{"compound": "trigonal AgAlS2 (silver aluminum sulfide)", "space_group": "P3m1", "system": "Bi atom occupying a S lattice site (4-fold site), doped with 5.56% bismuth", "method": "r2SCAN+D3(BJ)", "remark": "doubtful: the moment doesn't fit the electron count, so bands are partly filled on this k-mesh", "net spin magnetic moment per cell [Bohr magnetons]": 0.778, "maximum spin magnetic moment on a single atom [Bohr magnetons]": 0.169}